First-principles data

Calculations on pentatungsten trisilicide (W₅Si₃) (space group I4/mcm) (W excess of 0.2 at.%) with RPBE + transition-state theory with r2SCAN vibrations (remark: the same calculation in r2SCAN missed its lab check on diffusion in compounds; leaves out a mechanism that could be faster; a lower path may exist) yield a local Arrhenius slope −k_B ∂ln D/∂(1/T) at 300 °C for net-transport, non-tracer D of Si within the basal plane of 5.23 eV, a lg(D_⊥c/(cm²/s)) of Si, net-transport non-tracer diffusivity, T = 100 °C of -73.2, a lg(D_⊥c/(cm²/s)) of Si, net-transport non-tracer diffusivity, T = 300 °C of -48.6 and a lg(D_⊥c/(cm²/s)) of Si, net-transport non-tracer diffusivity, T = 400 °C of -41.8.
Calculations on nickel monosilicide (NiSi) (space group Pnma) (Si excess of 0.2 at.%) with RPBE + transition-state theory with r2SCAN vibrations (remark: the same calculation in r2SCAN missed its lab check on diffusion in compounds; a lower path may exist) yield an activation energy for net-transport (non-tracer) diffusion of Si along the c axis at 300 °C of 2.05 eV, a base-10 logarithm of the net-transport diffusion coefficient of silicon along [001], as distinct from its tracer value, in cm²/s at 100 °C of -31.7, a base-10 logarithm of the net-transport diffusion coefficient of silicon along [001], as distinct from its tracer value, in cm²/s at 300 °C of -22.1 and a base-10 logarithm of the net-transport diffusion coefficient of silicon along [001], as distinct from its tracer value, in cm²/s at 400 °C of -19.3.
With RPBE + transition-state theory with r2SCAN vibrations, we obtain for rhodium monosilicide (RhSi) (space group Pnma) (at stoichiometry) (remark: the same calculation in r2SCAN missed its lab check on diffusion in compounds; a lower path may exist) an Arrhenius activation energy of the b-axis net-transport diffusion coefficient (not the tracer one) of Si at 300 °C of 2.79 eV, a log10 of the mass-transport (non-tracer) diffusion coefficient of Si along the b axis in cm²/s at 100 °C of -39.0, a log10 of the mass-transport (non-tracer) diffusion coefficient of Si along the b axis in cm²/s at 300 °C of -25.9 and a log10 of the mass-transport (non-tracer) diffusion coefficient of Si along the b axis in cm²/s at 400 °C of -22.2.
Calculations on ZrSi (space group Cmcm) (0.2 at.% excess Zr) with PBEsol + transition-state theory with r2SCAN vibrations (remark: the same calculation in r2SCAN missed its lab check on diffusion in compounds; a lower path may exist) yield an activation energy for net-transport (non-tracer) diffusion of Si along the c axis at 300 °C of 1.21 eV, a base-10 logarithm of the net-transport diffusion coefficient of silicon along [001], as distinct from its tracer value, in cm²/s at 100 °C of -19.8, a base-10 logarithm of the net-transport diffusion coefficient of silicon along [001], as distinct from its tracer value, in cm²/s at 300 °C of -14.1 and a base-10 logarithm of the net-transport diffusion coefficient of silicon along [001], as distinct from its tracer value, in cm²/s at 400 °C of -12.5.
With PBEsol + transition-state theory with r2SCAN vibrations, we obtain for dihafnium silicide (Hf₂Si) (space group I4/mcm) (Si excess of 0.2 at.%) (remark: the same calculation in r2SCAN missed its lab check on diffusion in compounds; a lower path may exist) a local Arrhenius slope −k_B ∂ln D/∂(1/T) at 300 °C for net-transport, non-tracer D of Si within the basal plane of 4.41 eV, a lg(D_⊥c/(cm²/s)) of Si, net-transport non-tracer diffusivity, T = 100 °C of -61.2, a lg(D_⊥c/(cm²/s)) of Si, net-transport non-tracer diffusivity, T = 300 °C of -40.4 and a lg(D_⊥c/(cm²/s)) of Si, net-transport non-tracer diffusivity, T = 400 °C of -34.7.
Calculations on iridium monosilicide (IrSi) (space group Pnma) (Ir excess of 0.2 at.%) with PBEsol + transition-state theory with r2SCAN vibrations (remark: the same calculation in r2SCAN missed its lab check on diffusion in compounds; the perfect crystal would probably distort at 0 K; the crystal distorts easily, so it may depend on the cell; may not be converged with the cell's size; a lower path may exist) yield an Arrhenius activation energy of the b-axis net-transport diffusion coefficient (not the tracer one) of Si at 300 °C of 1.48 eV, a log10 of the mass-transport (non-tracer) diffusion coefficient of Si along the b axis in cm²/s at 100 °C of -26.2, a log10 of the mass-transport (non-tracer) diffusion coefficient of Si along the b axis in cm²/s at 300 °C of -19.3 and a log10 of the mass-transport (non-tracer) diffusion coefficient of Si along the b axis in cm²/s at 400 °C of -17.4.
With RPBE + transition-state theory with r2SCAN vibrations, we obtain for calcium monosilicide (CaSi) (space group Cmcm) (Ca excess of 0.2 at.%) (remark: the same calculation in r2SCAN missed its lab check on diffusion in compounds; a lower path may exist) an Arrhenius activation energy of the b-axis net-transport diffusion coefficient (not the tracer one) of Si at 300 °C of 2.43 eV, a log10 of the mass-transport (non-tracer) diffusion coefficient of Si along the b axis in cm²/s at 100 °C of -38.6, a log10 of the mass-transport (non-tracer) diffusion coefficient of Si along the b axis in cm²/s at 300 °C of -27.1 and a log10 of the mass-transport (non-tracer) diffusion coefficient of Si along the b axis in cm²/s at 400 °C of -23.9.
Calculations on hafnium disilicide (HfSi₂) (space group Cmcm) (Hf excess of 0.2 at.%) with RPBE + transition-state theory with r2SCAN vibrations (remark: the same calculation in r2SCAN missed its lab check on diffusion in compounds; a lower path may exist) yield an Arrhenius activation energy of the b-axis net-transport diffusion coefficient (not the tracer one) of Si at 300 °C of 1.64 eV, a log10 of the mass-transport (non-tracer) diffusion coefficient of Si along the b axis in cm²/s at 100 °C of -25.0, a log10 of the mass-transport (non-tracer) diffusion coefficient of Si along the b axis in cm²/s at 300 °C of -17.3 and a log10 of the mass-transport (non-tracer) diffusion coefficient of Si along the b axis in cm²/s at 400 °C of -15.2.
With r2SCAN + transition-state theory with r2SCAN vibrations, we obtain for Ru₂Si (space group Pnma) (Si excess of 0.2 at.%) (remark: this method missed its lab check on diffusion in compounds; a lower path may exist) an E_a of the net-transport (non-tracer) diffusivity of Si along a at 300 °C of 2.32 eV, a base-10 logarithm of the net-transport diffusion coefficient of silicon along [100], as distinct from its tracer value, in cm²/s at 100 °C of -36.3, a base-10 logarithm of the net-transport diffusion coefficient of silicon along [100], as distinct from its tracer value, in cm²/s at 300 °C of -25.3, a base-10 logarithm of the net-transport diffusion coefficient of silicon along [100], as distinct from its tracer value, in cm²/s at 400 °C of -22.3, a pre-exponential factor of the net-transport (not tracer) diffusion coefficient of Si along a of 1e-05 cm²/s and an activation volume of the non-tracer, net-transport diffusivity of Si in the [100] direction of 0.88 atomic volumes.
With PBEsol + transition-state theory with r2SCAN vibrations, we obtain for titanium disilicide (TiSi₂) (space group Cmcm) (Ti excess of 0.2 at.%) (remark: the same calculation in r2SCAN missed its lab check on diffusion in compounds; leaves out a mechanism that could be faster; a lower path may exist) an Arrhenius activation energy of the b-axis net-transport diffusion coefficient (not the tracer one) of Si at 300 °C of 2.00 eV, a log10 of the mass-transport (non-tracer) diffusion coefficient of Si along the b axis in cm²/s at 100 °C of -28.9, a log10 of the mass-transport (non-tracer) diffusion coefficient of Si along the b axis in cm²/s at 300 °C of -19.5 and a log10 of the mass-transport (non-tracer) diffusion coefficient of Si along the b axis in cm²/s at 400 °C of -16.9.
Calculations on Pt2Si (space group I4/mmm) (0.2 at.% excess Si) with RPBE + transition-state theory with r2SCAN vibrations (remark: the same calculation in r2SCAN missed its lab check on diffusion in compounds; a lower path may exist) yield a local Arrhenius slope −k_B ∂ln D/∂(1/T) at 300 °C for net-transport, non-tracer D of Si within the basal plane of 0.63 eV, a lg(D_⊥c/(cm²/s)) of Si, net-transport non-tracer diffusivity, T = 100 °C of -14.8, a lg(D_⊥c/(cm²/s)) of Si, net-transport non-tracer diffusivity, T = 300 °C of -11.7 and a lg(D_⊥c/(cm²/s)) of Si, net-transport non-tracer diffusivity, T = 400 °C of -11.0.